First-principles data

Calculations on CrPd8 (100) (space group I4/mmm, no. 139) (film thickness 4.1 Å) with PET-OMat-S (machine-learned potential) (remark: not the ground state) yield a surface energy of 1.64 J/m2.
Calculations on Mn2Fe2PdNi3 (110) (space group P4/mmm, no. 123) (film thickness 5.6 Å) with PET-OMat-S (machine-learned potential) yield a surface energy of 1.95 J/m2.
Calculations on ordered In0.8Ga0.2As0.6Sb0.4 (11-20) (space group R3m, no. 160) (film thickness 8.7 Å) with r²SCAN+rVV10+SOC (remark: doubtful: it includes the strain energy of another functional's geometry) yield a surface energy of 0.54 J/m2.
Calculations on the (100) surface of CoPtCu (space group I4mm) (6.7 Å film) with HSE06 (remark: doubtful: it includes the strain energy of another functional's geometry) yield a surface energy of 1.83 J/m2.
With r²SCAN+SOC, we obtain for IrIn (010) (space group C2/m, no. 12) (film thickness 4.4 Å) (remark: doubtful: it includes the strain energy of another functional's geometry) a surface energy of 1.22 J/m2.
With SevenNet-0 (machine-learned potential), we obtain for TiNb2N3 (11-20) (space group P-6m2, no. 187) (film thickness 7.3 Å) a surface energy of 2.29 J/m2.
With PBEsol, we obtain for SrMg2Rh (001) (space group Cmcm, no. 63) (film thickness 12.0 Å) a surface energy of 0.80 J/m2.
Calculations on K2NiF4-type Ba2SnO4 (100) (film thickness 8.3 Å) with PBEsol yield a surface energy of 0.86 J/m2.
With PBEsol, we obtain for TiTaIn2 (110) (space group P4/mmm, no. 123) (film thickness 8.3 Å) a surface energy of 1.47 J/m2.
Calculations on Y2Ni3 (110) (space group Cmce, no. 64) (film thickness 8.8 Å) with r²SCAN+rVV10 yield a surface energy of 1.81 J/m2.
With r²SCAN, we obtain for ordered ZnS0.25Se0.75 (11-20) (space group P3m1, no. 156) (film thickness 3.9 Å) a surface energy of 0.33 J/m2.
With WC, we obtain for ordered MgS0.5Te0.5 (11-20) (space group R3m, no. 160) (film thickness 8.5 Å) (remark: doubtful: it includes the strain energy of another functional's geometry) a surface energy of 0.41 J/m2.
With WC, we obtain for Hf5C4N (100) (space group C2/m, no. 12) (film thickness 14.1 Å) (remark: doubtful: it includes the strain energy of another functional's geometry) a surface energy of 4.22 J/m2.
Calculations on BaInGa2Ge (100) (space group C2, no. 5) (film thickness 4.8 Å) with r²SCAN (remark: doubtful: it includes the strain energy of another functional's geometry) yield a surface energy of 0.54 J/m2.
Calculations on the (010) surface of InGaPAs (space group Pmm2) (6.1 Å film) with HSE06 yield a surface energy of 0.70 J/m2.
With PBEsol, we obtain for Hf4MoPd (110) (space group P4/mmm, no. 123) (film thickness 7.0 Å) a surface energy of 1.98 J/m2.
With HSE06, we obtain for the (110) surface of Sr4Mg3Ag (space group P4/mmm) (14.3 Å film) (remark: doubtful: it includes the strain energy of another functional's geometry) a surface energy of 0.50 J/m2.
Calculations on CoPd2Al3 (110) (space group P4/mmm, no. 123) (film thickness 8.2 Å) with PET-OMat-S (machine-learned potential) yield a surface energy of 1.41 J/m2.
Calculations on Sr2MnO3F (100) (space group P4/nmm, no. 129) (film thickness 3.8 Å) with PBEsol (remark: not the ground state) yield a surface energy of 0.75 J/m2.
Calculations on the (110) surface of CoPdNi2 (space group P4/mmm) (9.1 Å film) with HSE12s (remark: doubtful: it includes the strain energy of another functional's geometry) yield a surface energy of 0.76 J/m2.
With MEAM (force field), we obtain for the (001) surface of Pt2Cu (space group Pnma) (8.1 Å film) a surface energy of 1.72 J/m2.
With PBEsol, we obtain for Rb2Co2NiS4 (110) (space group Fmmm, no. 69) (film thickness 9.8 Å) a surface energy of 0.87 J/m2.
Calculations on Ag2Zn3Ga2 (100) (space group C2/m, no. 12) (film thickness 13.0 Å) with PET-OMat-S (machine-learned potential) yield a surface energy of 0.72 J/m2.
Calculations on Sc3Rh2Al (110) (space group P4/mmm, no. 123) (film thickness 6.8 Å) with HSE06 (remark: doubtful: it includes the strain energy of another functional's geometry) yield a surface energy of 1.62 J/m2.
Calculations on TiMo6 (100) (space group Fmmm, no. 69) (film thickness 4.7 Å) with PBEsol yield a surface energy of 3.34 J/m2.
Calculations on the (001) surface of TlI3 (space group Pnma) (4.8 Å film) with r²SCAN yield a surface energy of 0.08 J/m2.
Calculations on Ta2Co3Si (10-10) (space group P63/mmc, no. 194) (film thickness 4.2 Å) with HSE06 (remark: doubtful: it includes the strain energy of another functional's geometry) yield a surface energy of 3.20 J/m2.
With PET-OMAD-S (machine-learned potential), we obtain for CaLaPd4Ga2 (11-20) (space group P-6m2, no. 187) (film thickness 8.7 Å) a surface energy of 1.03 J/m2.
With LDA, we obtain for the (010) surface of Zr8N2O (space group C2/m) (3.8 Å film) (remark: doubtful: it includes the strain energy of another functional's geometry) a surface energy of 2.43 J/m2.
Calculations on the (100) surface of NaAlSi (space group P4/nmm) (6.2 Å film) with PBEsol yield a surface energy of 0.76 J/m2.
Calculations on Ag2Al (100) (space group P4/nmm, no. 129) (film thickness 10.0 Å) with PET-OMAD-S (machine-learned potential) yield a surface energy of 1.18 J/m2.
Calculations on the (100) surface of LiAgSO4 (space group I-4) (10.1 Å film) with r²SCAN yield a surface energy of 0.37 J/m2.